First-principles data

An In–O defect pair ($\mathrm{In_{Ga}}$–$\mathrm{O_{i}}$) in monoclinic gallia (charge -1, spin 1/2, on the Ga site with 6 O at a mean 2.00 Å, about C1 symmetry, nucleus: Ga with 5 O at 1.85 to 2.10 Å, 2.1 Å from the atom with the most spin, mean of 2 alike) was studied in HSE06 (remark: this charge is never the stable one), where its ⁶⁹Ga quadrupolar coupling constant C$_Q$ equals -23.4 MHz, its asymmetry parameter η equals 0.70, its site spin magnetisation (Voronoi-cell integration) equals -0.009 electrons, its s-orbital spin population in the atom's PAW sphere equals -0.004 electrons and its PAW-sphere p spin population of the atom equals -0.006 electrons.
Pt on Ga's site in wurtzite GaN (P63mc) (charge +2, spin 1/2, about Cs symmetry, nucleus: Ga with 4 N at 1.92 to 1.97 Å, 3.29 Å from the atom with the most spin, mean of 2 alike) was studied in DD-PBE0 on HSE06 geometries, where its ⁶⁹Ga quadrupolar coupling constant C$_Q$ equals 19.7 MHz and its site spin magnetisation (Voronoi-cell integration) equals 0.009 electrons.